Simulation summary

OH-terminated amorphous Al2O3 (7.2 OH nm⁻²), surface Al atom (bonded to 4 O, and to Cl of the adsorbate; 1.5 Å below the adsorbate-free surface's top heavy atom) beside reacted HCl (split into Cl (on Al) and H (on O)), coverage 0.90 × 10¹⁴ cm⁻² by r2SCAN+rVV10 (remark: one small patch, and a learned potential made the glass; the surface is metastable, as it has a lower form; other products may be lower) => shortest Al–O bond 1.77 Å, largest bonded Al–O distance 2.08 Å, Al(surface)-Cl(adsorbate) bond distance 2.15 Å